formula, system, theory, remark, adsorption energy before reaction (negative if bound) [eV], reaction energy (from the separated reactants to the separated products) [eV], "reaction energy (from the separated reactants to the adsorbed products, before desorption) [eV]", desorption energy of the gaseous product [eV]
H-terminated Si(001)-(2×1) under −1.5% in-plane strain, "reaction Si2H6(g) + H* → SiH3* + SiH4(g) (exchange with a surface group; the molecule's Si atom gives one of its own H atoms to the leaving group, and takes the surface's) at a surface Si atom, 2.29 nm² supercell", rev-vdW-DF2//r2SCAN+rVV10, not checked against measurements, -0.33, -0.32, -0.46, 0.14
α-cristobalite SiO2(101) with 4.9 single silanols per nm², "reaction O-H* + Hf(OMe)4 → O-Hf(OMe)3* + MeOH (first ligand exchange), 1.63 nm² cell", r2SCAN+rVV10, not checked against measurements, -1.50, -1.20, -2.08, 0.88